clean Si(001)-(2×1) surface with rebonded SB step edges, reaction GeH4(g) → GeH3* + H* (dissociative adsorption) at two neighbouring rebonded atoms at a step's foot (bare Si and bare Si), 4.73 nm² supercell
functional: r2SCAN+rVV10
remark: a structure isn't fully relaxed; the steps were kept buckled, though a level form with spins is lower in some methods
zero-point correction to ΔE_rxn, from the separated reactants to the product: 0.07 eV